Calculated properties

With rev-vdW-DF2, we obtain for Ni(CO)3 adsorbed on Al/Ni-terminated NiAl(110) a shortest bond between an Ni atom of the adsorbate and an Ni atom of the surface of 2.43 Å, a minimum adsorbate–surface Ni–Al distance of 2.48 Å, a minimum adsorbate–surface C–Ni distance of 1.85 Å, a r_max(Ni–C), adsorbate-internal bonds of 1.95 Å and a r_max(C–O), adsorbate-internal bonds of 1.18 Å.
Calculations on NiOCp adsorbed on Ni(111) with rev-vdW-DF2 yield a shortest bond between an Ni atom of the adsorbate and an Ni atom of the surface of 2.25 Å, a minimum adsorbate–surface C–Ni distance of 2.03 Å, a minimum adsorbate–surface O–Ni distance of 1.89 Å, a r(Ni–C) within the adsorbate of 2.02 Å, a largest C-C bond length inside the adsorbate of 1.48 Å and a r(Ni–O) within the adsorbate of 1.87 Å.